When InBr2I [P63/mmc] is calculated with MVS, the hole mass (harmonic mean over directions) is 1.457 m_e.

We ran PET-OMAD-S+D3(BJ) (machine-learned potential) on SnHg2SiP4 [I-4] (with the lattice vectors of Hg2GeSiP4) and found that its elastic constant C44 is 39.05 GPa, its Poisson's ratio (Hill average) is 0.377, its longitudinal speed of sound in a polycrystal is 4.680 km/s, its transverse speed of sound in a polycrystal is 2.081 km/s and its elastic Debye temperature is 254.0 K.

We ran HSE06 on Rb2Ag2HfO4 [C222] and found that its calculated band gap is 2.0 eV.

When AlScZnTe4 [I-4] is calculated with PET-OMAD-S (machine-learned potential), the shear modulus (Hill average) is 8.44 GPa, the Young's modulus (Hill average) is 22.77 GPa, the elastic constant C11 is 34.03 GPa, the elastic constant C12 is 16.70 GPa, the elastic constant C13 is 23.47 GPa and the elastic constant C33 is 32.96 GPa.